DFT results

When W (space group Im-3m) (in tension along [210], other stresses relaxed) is calculated with r²SCAN, the length of the most stretched W–W bond at 12.5% tensile strain is 3.489 Å and the length of the most stretched W–W bond at 15% tensile strain is 3.573 Å.